First-principles data

The reaction Mo(CO)6 → MoC6O6(NH2)* (in which the surface's Si-N bond parts, with what it took from the surface in brackets) at a full inhibitor layer of 2,2,6,6-tetramethyl-3,5-heptanedione (enol) (bound by Hthd + NH2* → C11H19O2* + NH3; 1.7 per nm²), less one molecule per cell, on amorphous Si3N4 film surface with NH2 and NH site densities of 4.3 and 4.3 nm⁻², respectively (1.16 nm² cell, gas at 10 Pa) was studied in transition-state theory on ωB97M-V//r²SCAN+rVV10 (remark: not checked against measurements; its edge-sharing tetrahedra may be unusually reactive; one patch of a glass that a learned potential made; the product can fall back, so it assumes a further step that takes 1 s; the reference layer relaxed to a lower form; the slab has a lower form; with estimated vibrations), where its log10(net TOF / s⁻¹) at 150 °C, without competing reactions equals -14.2, its log10(net TOF / s⁻¹) at 250 °C, without competing reactions equals -11.6 and its log10(net TOF / s⁻¹) at 350 °C, without competing reactions equals -10.5.